Simulation summary

Compound, Symmetry, System, Theory, Remark, Result
Mg3Ge2ZnO6, Pm, -, hybrid DFT (HSE06), -, CBM effective mass 0.57 m_e
Ta2GaTiC4, P2/m, -, DFT (PBEsol), -, volume 10.6 Å³/atom
Hg2MgS3, Cc, +2.4% uniaxial deformation along [010], DFT (PBEsol), without LO-TO splitting, highest optical phonon frequency at Γ 338 cm⁻¹
Ti2GaC, R3m, -, HSE12s, -, volume 13.5 Å³/atom
WAg2Cu, I4/mmm, -, PET-OMat-S (machine-learned potential), -, arithmetic mean of the Voigt and Reuss shear moduli 38.06 GPa; modulus of elasticity (Hill average) 105.0 GPa; c11 163.3 GPa; c12 141.4 GPa; c13 128.3 GPa; c33 188.7 GPa
AlIn2P2As, Cm, under 1 GPa, SevenNet-0+D3(BJ) (machine-learned potential), -, volume 24.1 Å³/atom
BiPSe2I2, Pm, -, rVV10, -, reciprocal of the direction-averaged inverse hole effective mass 0.855 m_e
CuAgCl6, P312, -, DFT (PBEsol), -, "c33 64.99 GPa; c44 13.85 GPa; isotropic Poisson ratio (VRH) 0.369; speed of sound (longitudinal, polycrystalline) 3.804 km/s; polycrystalline shear wave velocity 1.734 km/s; Debye temperature from elastic wave velocities 212.8 K"
Cd3MgSTe3, Pm, -, DFT (r2SCAN), -, formation energy per atom -0.74 eV/atom
L10 CuAu, P4/mmm, -, PET-OMat-S (machine-learned potential), without LO-TO splitting, highest optical phonon frequency at Γ 188 cm⁻¹
Au2CuSn, R3m, -, DFT (PBEsol), without LO-TO splitting, highest optical phonon frequency at Γ 188 cm⁻¹
ordered Sn0.125Si0.875, Amm2, +1.5% uniaxial deformation along [001], DFT (PBEsol), -, computed E_g 0.00 eV
CdBaOSe, P6_3mc, "biaxial ε_∥ = -0.75%, (0001) plane", DFT (r2SCAN), -, lowest zone-centre optic mode frequency (negative when imaginary) 42.02 cm⁻¹; average high-frequency dielectric constant 4.925; long-wavelength index of refraction (isotropic average) 2.219; extraordinary minus ordinary refractive index -0.211
NbMo2VC4, Cmmm, -, DFT (PBEsol), without LO-TO splitting, highest optical phonon frequency at Γ 714 cm⁻¹
MoSi2-type Au2Al, I4/mmm, +3% biaxial strain in the (110) plane, hybrid DFT (HSE06), -, lowest zone-centre optic mode frequency (negative when imaginary) 57.54 cm⁻¹
AlLa2Te, P4/mmm, -, DFT (r2SCAN), -, in-plane ρ_0 × λ (⊥ c) 25.21 10⁻¹⁶ Ω m²; ρ_0λ along c 17.63 10⁻¹⁶ Ω m²
SrBaNa2Sb2, P-4m2, -, hybrid DFT (HSE06), -, density ρ 3.636 g/cm3; nearest-neighbor distance averaged over all atoms 3.352 Å; length of lattice vector a 5.498 Å; cell length c 7.774 Å; average distance from the Sb site to its 8 nearest neighbors 3.367 Å
PdFe, I4_1/amd, "(001) in-plane biaxial strain of +1%, no out-of-plane cell relaxation", PBEsol+DMFT, -, maximum long-time d-shell magnetic moment in the paramagnetic phase 2.800 μB; max. instantaneous d moment 2.930 μB
3C-SiC, F-43m, "biaxial ε_∥ = +1.5%, (111) plane", GAM, -, "strain energy E_s 7.894 meV per atom; average in-plane normal stress (+ tensile, − compressive) 8.344 GPa"
Sc2SbS, R-3m, -, DFT (r2SCAN), -, volume 21.3 Å³/atom
Mo3Ta2C2N3, P3m1, -, DFT (r2SCAN), -, computed E_g 0.00 eV
ordered BaIn0.5Al1.5, Cm, -, HSEsol, -, density of states within about 0.2 eV of the Fermi energy 0.084 states/eV per atom
Mo3Ta, Immm, -, OFR2, -, volume 15.9 Å³/atom
MgRbSbI6, P312, under 2 GPa, DFT (r2SCAN), -, average high-frequency dielectric constant 4.592; long-wavelength index of refraction (isotropic average) 2.143; extraordinary minus ordinary refractive index -0.177